DFT results

TS3 of the acid hydrolysis of the Si-N bond in Si(NHSiH₃)₂(NH₂)-NHSiH₃ (a silicon nitride cluster model) with H₃O⁺ in water, 3 further explicit waters, etchant at 1 mol/L, associative path; at this point: 2 H transfers by ωB97M-V/SMD//B3LYP-D4 -> Si-N WBO (bond to leaving group) 0.76, IAO-derived charge of the silicon center 1.71 e, IAO charge on the leaving N -1.17 e
amorphous indium zinc oxide with an atomic In:Zn ratio of 1:1, O atom (neighbours Zn at 2.05 Å (which has 4 O), In at 2.12 Å (6 O), In at 2.15 Å (5 O), In at 2.31 Å (7 O)), defect-free quenched configuration #7, spectral broadening 1 eV, measured ZnO peak used as the energy calibration standard by LAK with a full core hole on r2SCAN geometries (remark: such values missed their lab check; a learned potential made the glass) -> E_onset (O K-edge, σ = 0.25 Mb) 531.48 eV, center of gravity of the O K-edge absorption from 528 to 548 eV 538.40 eV, oxygen K-edge absorption peak energy (1st of 3 peaks) 533.2 eV, position of the 2nd of 3 oxygen K-edge absorption peaks 536.4 eV, energy position of peak 3 of 3 in the O K-edge absorption spectrum 546.5 eV
originally adsorbate-free Si(111) in the (2×2) adatom/rest-atom reconstruction, with 10.4 F nm⁻² added by adsorption, removal of one surface atom as SiF3(g), 1.53 nm² supercell by HSE06//r2SCAN+rVV10 (remark: not checked against measurements; a rebuilt layer, which a real surface needn't reach; an upper bound) -> removal energy of the most easily removed site found, with surface species providing any ligands 2.90 eV
chlorinated α-phase Al₂O₃(0001) bearing 5.1 terminal chlorine (Cl) and 5.1 bridging OH groups per nm², Zn atom (in C2H5Zn; bonded to C, and to 2 O of the surface) of the adsorbed product of the step O-H* + ZnEt2 → O-ZnEt* + C2H6, coverage 0.73 × 10¹⁴ cm⁻² by PBEsol ΔSCF on r2SCAN+rVV10 geometries (remark: not checked against measurements; the product may have lower forms) -> core-level Zn 2p3/2 binding-energy shift relative to Zn bonded to 2 C in gaseous ZnEt2 0.29 eV
CaIn₄Ni (space group #63), single-crystalline, (101) top surface, I ∥ [10-1], specularity parameter p = 0 at all surfaces by r2SCAN + a Boltzmann size-effect model (remark: not checked against measurements; its bulk resistivity comes from a calculation that missed its lab check) -> film resistivity ρ at t = 5 nm, T = 295 K 30.9 μΩ·cm, film resistivity ρ at t = 10 nm, T = 295 K 22.5 μΩ·cm, film resistivity ρ at t = 20 nm, T = 295 K 17.9 μΩ·cm
O_i point defect near the interface of a-HfO₂ on a-InGa₃Zn₂O₈, 0.3 Å into the amorphous InGa3Zn2O8 from interface 1, bonded to 1 O + 2 Zn at charge +1, bonded to 2 Hf + 2 Zn at charge -2, Fermi level at the VBM of amorphous InGa3Zn2O8, against O2 molecules by HISS (remark: one site in one model; not converged with the cell's size; not checked against measurements) -> formation energy (q = +1) -1.48 eV
glassy As₂Se₃, reaction Se-Se + H2 → Se-H + H-Se of one molecule with one Se-Se bond, at one 2.37 Å bond picked for a low product, with the attacked Se bonded to 1 Se and 1 As, and the leaving Se to 1 Se and 1 As at an angle of 97° to the bond by r2SCAN+rVV10 (remark: not checked against measurements; a learned potential made the glass) -> reactant complex energy with respect to the isolated molecule and the empty glass 0.21 eV
reaction SiClN(C(CH₃)(NCH₃))(CH₃)* → SiN(C(CH₃)(NCH₃))(CH₃)* + Cl* on Ni/Si-terminated NiSi(010) (axes b < a < c) by RPBE//rev-vdW-DF2 (remark: not checked against measurements) -> reaction energy for separately adsorbed reactants and products -0.51 eV
polar orthorhombic (Pca21) Hf0.5Zr0.5O2 with uncompensated vacancies on 1.56% of the O sites, (111) film at -2% biaxial strain, one quasi-random Hf16Zr16O63 cell, uniform polarization reversal with the polar and spacer layers swapping roles by HSE06 on r2SCAN+rVV10 geometries (remark: not checked against measurements) -> polarization reversal barrier 39.1 meV per formula unit
fluorinated (110) face of rutile-phase SnO₂ carrying 9.3 fluorine atoms per square nanometer, reaction Sn* + 4 F* + 2 CH3CN(g) → Sn vacancy + SnF4(CH3CN)2(g) at a top Sn atom (originally bonded to 5 O and 1 F), 1.29 nm² supercell by rev-vdW-DF2//r2SCAN+rVV10 (remark: not checked against measurements; sensitive to the slab's thickness) -> overall energy of reaction per atom etched 3.52 eV
the reaction Mo(CH2CHCH2)Cp(CO)2* → MoCp(CO)2* + CH2CHCH2* on Mo(321) precovered with 6.6 CO per nm², 1.67 nm² cell by harmonic transition-state theory on RPBE//rev-vdW-DF2 (remark: an adsorbate's ring lies on the surface, and has nearly left its metal; the barrier may be far too high, as the path may not begin at the reactant's lowest pose; the saddle is mainly another motion than the bond's breaking; may be too fast, as any rise to the separated fragments isn't counted) -> log10 k_f(200 °C) in s⁻¹ 6.7, log10 k_f(300 °C) in s⁻¹ 7.9, log10 k_f(400 °C) in s⁻¹ 8.7
In-Ga-Zn oxide (amorphous, 2:1:2 metal atomic ratio), hydroxyl's O at interstitial H (charge +1) by r2SCAN with a full core hole (remark: such values missed their lab check; a learned potential made the glass; some sites aren't minima in HSE06; some sites include a lasting rearrangement of the glass) -> site-averaged O K-edge onset shift ΔE_onset (28 sites, relative to the same atom in the defect-free cell) 1.76 eV, O K-edge absorption onset shift relative to the same atom without the defect, minimum over 28 sites 1.05 eV, O K-edge absorption onset shift relative to the same atom without the defect, maximum over 28 sites 2.55 eV, SD (1σ) of the shift in O K-edge XANES onset energy over 28 sites 0.43 eV, shift of the O K-edge absorption onset relative to the same atom without the defect, mean over the 4 sites bonded to 2 In 1.81 eV, E_onset(defect) − E_onset(defect-free) for the O K edge of the same atom, averaged over the 3 sites bound to 2 In and 1 Ga 1.72 eV